rhombohedral InBP2 [R3m], at a pressure of 4.5 GPa by PET-OMAD-S (machine-learned potential) → mean atomic volume 16.9 Å³/atom
romarchite (tin monoxide), relaxed from P4/nmm by rev-vdW-DF2 → formation energy per atom -1.45 eV atom⁻¹ [measured: formation enthalpy = -280.7 kJ/mol, or -1.455 eV/atom (298 K)]
tetragonal SnZnO2 [P-4m2] by r2SCAN meta-GGA → formation energy per atom -1.13 eV atom⁻¹
monoclinic Ge5Si7 [Cm] by GFN1-xTB (tight binding) (remark: without LO-TO splitting) → highest optical phonon frequency at Γ 432 cm^-1